First-principles data

PBEsol run on ZnZr2N in R3m finished: DOS within ~0.2 eV of EF = 0.652 states/eV per atom, average Fermi velocity = 3.034 10⁵ m/s, isotropic shear modulus μ (Hill approximation) = 64.12 GPa, Young's modulus E in the Hill approximation = 165.9 GPa, elastic stiffness coefficient c11 = 239.5 GPa, elastic stiffness coefficient c12 = 93.22 GPa